Computed values

amorphous In-Zn oxide (In:Zn = 1:1), O atom (bonded to 1 In and 3 Zn at 1.93 to 2.18 Å) (the higher in coupling of 2 such), defect-free, quenched sample 2 | r2SCAN (remark: such values missed their lab check; a learned potential made the glass; the sign means little, as η is near 1) | NQCC C_Q for ¹⁷O: -1.97 MHz | electric field gradient asymmetry parameter: 0.94
reaction 2 MoOF4(g) + 3/2 CH3OH(g) → Mo(s) + MoO2F2(g) + 3/2 CO(g) + 6 HF(g) | r2SCAN+rVV10//rev-vdW-DF2 (remark: this method missed its lab check, putting depositions too far uphill) | reaction energy (electronic): 4.95 eV | ΔG_rxn (200 °C, each gas at 1 bar): 1.34 eV | ΔG_rxn (300 °C, each gas at 1 bar): 0.66 eV | ΔG_rxn (400 °C, each gas at 1 bar): -0.03 eV